{"formula": "Ag₂PbRhF₈", "sg": "P2/m, no. 10", "xc": "hybrid DFT (HSE06)", "highest Ag on-site moment magnitude within atom-centered spheres [μ_B]": 0.23, "highest Rh on-site moment magnitude within atom-centered spheres [μ_B]": 0.20}
{"formula": "MnSnF6", "sg": "Fm-3m", "xc": "hybrid DFT (HSE06)", "highest Mn on-site moment magnitude within atom-centered spheres [μ_B]": 4.28}